DFT results

[DFT (PBEsol)] lithium tantalate (LiTaO3) (P4/mbm): energy relative to the R3c structure = 91.38 meV/atom
[DFT (PBE)] bismuth scandate (BiScO3) (Pm-3m): energy relative to the R3c structure = 326.0 meV/atom